compound	symmetry	functional	result
ordered Cs0.5Rb1.5MgI4	Pm	r²SCAN+rVV10	density 3.82 g/cm³; energy above competing phases 13 meV/atom; cohesive energy 2.82 eV/atom
Ge15Si3Se28S8	P222	HSEsol	calculated least direct gap 2.12 eV; calculated band gap with spin-orbit coupling 1.92 eV; density 2.72 g/cm³; energy above competing phases 52 meV/atom
Be3Al2GeSe4	C2	r²SCAN+rVV10	shear modulus 45 GPa; Young's modulus 112 GPa
Na14Cu7Ti5Sn2O28	P-1	r²SCAN+U	density 4.63 g/cm³; energy above competing phases 33 meV/atom
TlCd4O5	I4/m	PBEsol	density 9.05 g/cm³; energy above competing phases 33 meV/atom; states at Fermi level 0.08 per eV per atom
ScTiPd6	Fm-3m	r2SCAN	net magnetic moment 0.00 μB per atom
Zr4C3Br2	P-3m1	r2SCAN	formation energy -1.24 eV per atom
RbV3Mo2O14	Cm	HSE06, on the structure from r²SCAN	electronic permittivity in HSE06 3.78
Ga2Si2O7	P-1	r2SCAN	formation energy -2.56 eV per atom
LaMoN3	R3c	HSE06	calculated band gap 1.96 eV
Mg2Hf6CN7	Fm-3m	r²SCAN, for the best-conducting or the mean polarisation	energy of the lowest plasmon for the best-conducting or the mean polarisation 2.41 eV
FeCoAl(0001)	P3m1	r2SCAN	surface energy 2.33 J/m²